According to r2SCAN, a Zn atom (bonded to 4 O at 1.97 to 2.06 Å) in a-InGaZnO4 cooled at a rate of 3 × 10¹² K/s (pristine, quenched model 4) (remark: such values missed their lab check; a learned potential made the glass) has a ⁶⁷Zn quadrupole coupling C_Q (eQV_zz/h) of 24.9 MHz and an electric field gradient asymmetry parameter of 0.29.